Within B3LYP-D4/C-PCM with no outer waters, Sc(H₂PO₄)(H₂O)₅²⁺ (aq) (octahedral, singlet, ligand bound by 1 phosphoryl O, protonated at phosphoryl O ×2; ligand, in any protonation state: phosphate) is found to have a bond length from Sc to the ligand's phosphoryl O of 2.003 Å, a shortest Sc–OH2 bond length of 2.141 Å and a longest Sc–water bond distance of 2.158 Å.